## PuPbNa2Se4 (space group P2/m)
r2SCAN+rVV10 results
electron density of states mass: 17 m_e
effective density of conduction states at 300 K: 1.8e+21 per cm³
distance to the next conduction band of its spin: 0.02 eV
hole mass: 1.2 m_e
hole density of states mass: 3.0 m_e
effective density of valence states at 300 K: 1.3e+20 per cm³

## Pt4Rh7Ru (space group P-3m1)
r2SCAN meta-GGA results
resistivity times mean free path along worst axis: 8.81 ×10⁻¹⁶ Ω m²
spin polarisation of current: -4 %

## AgGeTeO6 (space group C2/c)
r2SCAN meta-GGA results
bulk modulus: 114 GPa

## AlIrCrTi (space group F-43m)
r2SCAN meta-GGA results
mean Bader charge (Ti): 1.37 e
mean Bader charge (Cr): 0.12 e
mean Bader charge (Ir): -3.26 e
mean Bader charge (Al): 1.77 e

## Ti6Sn2P (space group P-62m)
r2SCAN meta-GGA results
mean Bader basin volume (Ti): 12.8 Å³
mean Bader basin volume (Sn): 29.3 Å³
mean Bader basin volume (P): 22.1 Å³

## Ga5Pt3Ba2 (space group Ibam)
r2SCAN meta-GGA results
unscreened plasma energy of free electrons: 2.99 eV
least unscreened plasma energy over polarisations: 2.26 eV
lowest plasmon: 12.05 eV
plasmonic quality −ε1/ε2 at 633 nm: 0.44
sunlight absorbed by an opaque piece: 40 %
daylight through a 10 nm film: 33 %

## CrVTi (space group Imma)
r2SCAN meta-GGA results
nearest neighbours (Cr–Cr): 2.40 Å
nearest neighbours (V–Cr): 2.45 Å
nearest neighbours (Ti–Cr): 2.83 Å

## MgTi5Pt6 (space group Immm)
r2SCAN meta-GGA results
calculated band gap with spin-orbit coupling: 0.00 eV

## La2Sr3Ge4 (space group P2_1/c)
r2SCAN meta-GGA results
calculated least direct gap: 0.61 eV

## DySnGe (space group Cmcm)
r2SCAN meta-GGA results
interband ε2 (3 eV): 17
interband ε2 (5 eV): 9.4

## PtBa4As (space group I4/mcm)
r2SCAN meta-GGA results
electrons per atom (filled shells, Ba 5p): 6.0
band centre from the Fermi level (filled shells, Ba 5p): -14.37 eV
electrons per atom (filled shells, Pt 5d): 9.5
band centre from the Fermi level (filled shells, Pt 5d): -2.89 eV
electrons per atom (filled shells, As 4s): 1.8
band centre from the Fermi level (filled shells, As 4s): -10.05 eV

## Rh2MgGe2 (space group I4/mmm)
r2SCAN meta-GGA results
permittivity at 633 nm (ε1): 6.6
permittivity at 633 nm (ε2): 22

## YAlS3 (space group R-3)
r2SCAN meta-GGA results
shear modulus: 36.1 GPa
Young's modulus: 95.3 GPa
Poisson ratio: 0.32
density: 3.33 g/cm³
hydrostatic bulk modulus: 87.3 GPa
universal anisotropy index: 0.98

## Rh3Ni2Ca2B4 (space group Fmmm)
r2SCAN meta-GGA results
elastic constant (C11): 299 GPa
elastic constant (C12): 110 GPa
elastic constant (C13): 115 GPa
elastic constant (C22): 206 GPa
elastic constant (C23): 150 GPa
elastic constant (C33): 285 GPa

## TiAu4 (space group Immm)
r2SCAN meta-GGA results
reflectance (450 nm): 50 %
reflectance (550 nm): 53 %
reflectance (633 nm): 53 %
reflectance (650 nm): 53 %

## PSeS3 (space group P21/c)
HSE06 hybrid DFT results
calculated band gap: 2.54 eV

## IrRuFe (space group Imm2)
r2SCAN meta-GGA results
formation energy: 0.01 eV/atom

## Zn8Au3Pt (space group Fmmm)
r2SCAN meta-GGA results
colour CIELAB (L*): 90
colour CIELAB (a*): -1
colour CIELAB (b*): 4
colour CIELAB (C*): 4

## ScPaTiO6 (space group P-31c)
r2SCAN meta-GGA results
r2SCAN gap without the coupling: 3.06 eV

## AgAsO3 (space group C2/m)
r2SCAN meta-GGA results
hole mass (at 12° from [101]): 0.50 m_e
hole mass (along [10−1]): 2.8 m_e
hole mass (along b): 15 m_e

## WMn3O6 (space group R-3)
r2SCAN+U results
sizes of spin moments (with spin-orbit coupling, Mn): 4.14 μB

## ZnK2P4O12 (space group Cc)
HSE06 hybrid DFT results
calculated band gap: 7.06 eV

## Pt2Ni3Fe (space group Fmmm)
r2SCAN meta-GGA results
resistivity times mean free path along worst axis: 16.8 ×10⁻¹⁶ Ω m²
spin polarisation of current: 66 %

## In3Pt2Ca (space group Pn-3m)
r2SCAN meta-GGA results
plasma frequency: 4.17 eV
rms Fermi velocity: 5.10 ×10⁵ m/s
resistivity times mean free path: 16.7 ×10⁻¹⁶ Ω m²

## ZnCuZr4 (space group P4/mmm)
r2SCAN meta-GGA results
plasma frequency: 3.68 eV
rms Fermi velocity: 3.60 ×10⁵ m/s
resistivity times mean free path: 13.6 ×10⁻¹⁶ Ω m²
lowest plasma frequency: 2.95 eV
highest plasma frequency: 4.00 eV
resistivity times mean free path along best axis: 11.3 ×10⁻¹⁶ Ω m²

## Pd5NbAs (space group P4/mmm)
r2SCAN meta-GGA results
wavelength (dip in reflectance): 420 nm
reflectance (dip in reflectance): 54 %

## RhLaSrO4 (space group I4mm)
r2SCAN meta-GGA results
absorption of a small sphere in water (400 to 700 nm): 6.6 μm²/μm³
absorption of a small sphere in water (700 to 1350 nm): 0.75 μm²/μm³

## Bi2WSc6 (space group P-62m)
r2SCAN meta-GGA results
elastic constant (C11): 127 GPa
elastic constant (C12): 46.6 GPa
elastic constant (C13): 44.9 GPa
elastic constant (C33): 108 GPa
elastic constant (C44): 53.9 GPa

## Au2PdNa6 (space group R-3m)
r2SCAN meta-GGA results
interband ε2 (3 eV): 3.0
interband ε2 (5 eV): 2.0

## PdK2Br2Cl4 (space group I4/mmm)
r2SCAN+SOC results
valence spin splitting: 0.00 meV
valence spin splitting coefficient α: 0.00 eV Å
conduction spin splitting: 0.00 meV
conduction spin splitting coefficient α: 0.00 eV Å

## FeRb2Te2 (space group Ibam)
r2SCAN+rVV10 results
electrons per atom (filled shells, Te 5p): 5.1
band centre from the valence band top (filled shells, Te 5p): -2.01 eV

## CoLa5 (space group C2/m)
r2SCAN meta-GGA results
plasma frequency: 2.02 eV
rms Fermi velocity: 2.20 ×10⁵ m/s
resistivity times mean free path: 29.2 ×10⁻¹⁶ Ω m²
lowest plasma frequency: 1.58 eV
highest plasma frequency: 2.22 eV
resistivity times mean free path along best axis: 24.8 ×10⁻¹⁶ Ω m²